At the DFT-PBEsol level, Pt4ZnGaSi [P4/mmm] shows a ΔHf of -0.60 eV/atom. According to DFT-r2SCAN, ScNb2As [Cmcm] has a ΔHf of -0.75 eV/atom. At the DFT-PBEsol level, Na3Sm2(BO3)3 [Ima2] shows a ΔHf of -2.69 eV/atom. According to rev-vdW-DF2, HfOsTe [F-43m] has a ΔHf of -0.34 eV/atom. In the lab, GaP (zincblende, F-43m) shows a formation enthalpy of -102.5 kJ/mol (300 K). At the DFT-HSE06 level, 2H-gallium phosphide shows a ΔHf of -0.51 eV/atom. At the r²SCAN+rVV10 level, LiBeBi [Pnma] shows a ΔHf of -0.07 eV/atom. At the r²SCAN+U level, Li2CoIO6 [R-3] (no spin) shows a ΔHf of -1.15 eV/atom. At the DFT-HSE06 level, NaYCu2O4 [P4/mmm] shows a ΔHf of -1.76 eV/atom. At the DFT-PBE level, Zr3Sn [Fm-3m] shows a ΔHf of -0.21 eV/atom. According to DFT-r2SCAN, ScH3 (scandium trihydride) [Pm-3n] has a ΔHf of -0.50 eV/atom. According to DFT-r2SCAN, LiGaO2 (lithium gallate) [I41/amd] has a ΔHf of -2.14 eV/atom. According to r²SCAN+rVV10, HgGa3 [Pm-3m] has a ΔHf of 0.18 eV/atom. According to DFT-r2SCAN, ScPtH3 [Cmcm] has a ΔHf of -0.59 eV/atom. At the r²SCAN+rVV10 level, BaSrTi2O6 (BST50) [P63/mmc] shows a ΔHf of -3.42 eV/atom. According to DFT-r2SCAN, Ra2CuZn [R3m] has a ΔHf of -0.05 eV/atom. At the DFT-r2SCAN level, Na2Pd3In [R-3m] shows a ΔHf of -0.37 eV/atom. At the DFT-r2SCAN level, ScTaC2 [C2/m] shows a ΔHf of -0.81 eV/atom. At the r²SCAN+rVV10 level, PbAl3Te4 [P-3m1] shows a ΔHf of -0.39 eV/atom. According to DFT-PBE, RbNa2HSe2 [I4mm] has a ΔHf of -0.84 eV/atom. According to rev-vdW-DF2, KAsS2 [C2/c] has a ΔHf of -0.70 eV/atom. According to DFT-r2SCAN, La3ScN4 [Cmmm] has a ΔHf of -1.51 eV/atom. At the DFT-r2SCAN level, Ca2GaNbO6 [R3] (no spin) shows a ΔHf of -2.95 eV/atom. At the DFT-r2SCAN level, CsKLiGaF6 [R-3m] shows a ΔHf of -3.06 eV/atom. According to DFT-r2SCAN, Ta4ReP5 [I4/m] has a ΔHf of -0.30 eV/atom. At the HSE06+D3 level, SnICl [P21/c] shows a ΔHf of -0.83 eV/atom. According to DFT-PBE, CeMo2P2 [I4/mmm] has a ΔHf of -0.71 eV/atom. At the DFT-r2SCAN level, Ba2ScF7 [Immm] shows a ΔHf of -4.14 eV/atom. According to r²SCAN+rVV10, RbCrCl3 [C2/m] has a ΔHf of -1.83 eV/atom. At the DFT-r2SCAN level, KSrP [Pnma] shows a ΔHf of -0.92 eV/atom. At the DFT-r2SCAN level, IrInGa2 [P42/mnm] shows a ΔHf of -0.30 eV/atom. According to DFT-r2SCAN, Y2Ni2Al [Immm] has a ΔHf of -0.52 eV/atom. At the DFT-r2SCAN level, Li3MgPd2Ge2 [R-3m] shows a ΔHf of -0.51 eV/atom.